Computed values

Formula & Space group & Case & Theory & Remark & Result & measured \\
\hline
Mn3Co & P-6m2 & - & GGA-PBEsol & - & a-axis lattice constant 2.445 Å; lattice constant c 7.850 Å; calculated density 9.145 g cm⁻³; mean nearest-neighbour (NN) spacing 2.413 Å; average distance between Co and its 12 nearest neighbours 2.427 Å & - \\
orthorhombic SnSb & Pmna, No. 53 & superlattice with a 4 + 4 repeat & r²SCAN & doubtful: the k-mesh, or the interpolation on it, may be too coarse & a-axis lattice constant 5.887 Å; b lattice parameter 24.39 Å; lattice constant c 3.166 Å & - \\
chalcopyrite CuGaSe₂ & - & - & HSE & - & a-axis lattice constant 5.649 Å; lattice constant c 11.11 Å; calculated density 5.456 g cm⁻³; mean nearest-neighbour (NN) spacing 2.430 Å; average distance between Ga and its 4 nearest neighbours 2.428 Å & a = 5.61 Å (298 K), density 5.56 g/cm³ (chalcopyrite) \\
monoclinic LiAuP₂ & Cc, No. 9 & - & GGA-PBEsol & - & a-axis lattice constant 6.351 Å; b lattice parameter 9.464 Å; lattice constant c 5.347 Å; calculated density 6.455 g cm⁻³; mean nearest-neighbour (NN) spacing 2.341 Å; β angle of the conventional unit cell 121.7 degrees & - \\